Task: estimate the r²SCAN result for SnGaZn₂Sr (Imm2, orthorhombic).
Answer: bulk elastic modulus 55 GPa

Task: estimate the GFN1-xTB (tight binding) result for GaAl2PAs2 (Immm).
Answer: bulk elastic modulus 83 GPa

Q: What does HISS give for LuAcS₃ (Cmcm, orthorhombic)?
A: The bulk elastic modulus is 79 GPa.

Q: What does rVV10 give for ZrCu₂Cl₆ (R3̄, rhombohedral)?
A: The bulk elastic modulus is 21 GPa.

Q: What does HSE06+D3(BJ) give for N₄IBr₃Cl₄ (P1̄, triclinic)?
A: The bulk elastic modulus is 6 GPa.

Task: estimate the GGA-PBEsol result for Cu₂Y₂Mg₂AsP₃ (Cm, monoclinic).
Answer: bulk elastic modulus 83 GPa

Task: estimate the r²SCAN result for InB₂N₂P (I4̄m2, tetragonal).
Answer: bulk elastic modulus 191 GPa

Q: What does HSE give for Al₂PtRu₂Ti (Cmmm, orthorhombic)?
A: The bulk elastic modulus is 230 GPa.

Q: What does GGA-PBEsol give for HgCu₂O₃ (R3̄m, rhombohedral)?
A: The bulk elastic modulus is 153 GPa.

Task: estimate the PET-OMat-S (machine-learned potential) result for Al₇P₂As₂Sb₃ (R3m, rhombohedral).
Answer: bulk elastic modulus 60 GPa

Task: estimate the GGA-PBEsol result for Ni₂Rh₃Ti₂HfB (Amm2, orthorhombic).
Answer: bulk elastic modulus 224 GPa

Q: What does GGA-PBEsol give for Zr4Ti4SiGe3 (I4mm)?
A: The bulk elastic modulus is 139 GPa.

Q: What does GGA-PBEsol give for Y2Cu2Te (P-6m2)?
A: The bulk elastic modulus is 78 GPa.

Q: What does HSE give for MgCaBa (P4/nmm, tetragonal)?
A: The bulk elastic modulus is 15 GPa.

Task: estimate the GGA-PBEsol result for Al₂InScN₄ (P2/m, monoclinic).
Answer: bulk elastic modulus 223 GPa

Task: estimate the HSE12s result for CuTi₃ (Fm3̄m, cubic).
Answer: bulk elastic modulus 112 GPa

Task: estimate the GGA-PBEsol result for Au₂WTi₅ (P4̄m2, tetragonal).
Answer: bulk elastic modulus 176 GPa

Task: estimate the EAM (force field) result for TaW4 (I4/mmm).
Answer: bulk elastic modulus 281 GPa

Q: What does SevenNet-l3i5 (machine-learned potential) give for Sr2IrGaN (P4/mmm)?
A: The bulk elastic modulus is 65 GPa.

Task: estimate the GGA-PBEsol result for BaLaCoS4 (I4mm).
Answer: bulk elastic modulus 66 GPa

Q: What does PET-OMat-S (machine-learned potential) give for IrY₂Si (Amm2, orthorhombic)?
A: The bulk elastic modulus is 93 GPa.

Q: What does GGA-PBEsol give for Au₄Ca₃SrP₄ (C2/m, monoclinic)?
A: The bulk elastic modulus is 76 GPa.

Q: What does GGA-PBEsol give for Ca₂LiNTe (P4/mmm, tetragonal)?
A: The bulk elastic modulus is 59 GPa.

Task: estimate the PET-OMAD-S (machine-learned potential) result for Sr2CuGe (Amm2).
Answer: bulk elastic modulus 37 GPa

Q: What does GGA-PBEsol give for NbTiN₂ (Pmma, orthorhombic)?
A: The bulk elastic modulus is 318 GPa.

Q: What does MACE-MPA-0 (machine-learned potential) give for CoNi4 (Immm)?
A: The bulk elastic modulus is 217 GPa.

Task: estimate the PET-OMat-S (machine-learned potential) result for Mo₂Ta (P4/mmm, tetragonal).
Answer: bulk elastic modulus 233 GPa

Q: What does PET-OMAD-S (machine-learned potential) give for MoHfB₂ (Amm2, orthorhombic)?
A: The bulk elastic modulus is 231 GPa.

Q: What does GGA-PBEsol give for BiCa₄Te₂Br (I4/mmm, tetragonal)?
A: The bulk elastic modulus is 36 GPa.

Q: What does MACE-MPA-0 (machine-learned potential) give for Pd₃PtSr₂ (R3̄m, rhombohedral)?
A: The bulk elastic modulus is 76 GPa.

Task: estimate the PET-OMAD-S (machine-learned potential) result for SnAlY₆ (P4/mmm, tetragonal).
Answer: bulk elastic modulus 50 GPa

Q: What does GGA-PBEsol give for Lu2AsPO8 (I-4m2)?
A: The bulk elastic modulus is 150 GPa.